HfSn4S2Se8 in P3m1 | HSE06+D3(BJ) | calculated maximum gap around the Fermi energy 1.250 eV | calculated occupied-unoccupied gap 1.250 eV
NiCuAl2 in P4/mmm, (110) facet, 8.2 Å slab | SCAN+rVV10 (remark: doubtful: it includes the strain energy of another functional's geometry) | surface energy per unit area 1.77 J/m²
In6AsSb5 in C2, neutral Sb vacancy defect (site 3 of 5), 36-atom supercell, referenced to the pure elements | DFT (r2SCAN) | E_form 2.49 eV
Cd3HgZn2Se6 in Cm, neutral Cd vacancy (site 2 of 3), 36-atom cell | mBEEF (remark: doubtful: the moment doesn't fit the electron count, so bands are partly filled on this k-mesh) | calculated maximum gap around the Fermi energy 1.035 eV | calculated occupied-unoccupied gap 0.000 eV
nickel dichloride (NiCl2) in P6_3mc, freestanding sheet, 3 monolayers | MS2 (remark: doubtful) | effective mass of electrons 1.36 m_0
Ti3RuZn2, (101)-cut slab, approx. thickness: 9 Å, orientation: {310} (parent cubic basis), substitution: Nb for outermost Ti | DFT (PBEsol) | mean nearest-neighbour (NN) spacing 2.611 Å | vertical height h between the lowest and highest atoms 7.887 Å | first-neighbor distance from a substitutional site to the film's host atoms 2.488 Å
TiTa2Mo6 in P-31m, (11-20) facet, 7.7 Å slab | r2SCAN+SOC (remark: doubtful: it includes the strain energy of another functional's geometry) | surface energy per unit area 3.10 J/m²
In2GaAs2Sb in P-3m1, Ga-site Al, 1 in every 4 substituted | MS-B86bl | electronic density of states near the Fermi level (within about 0.4 eV) 0.459 states/eV per atom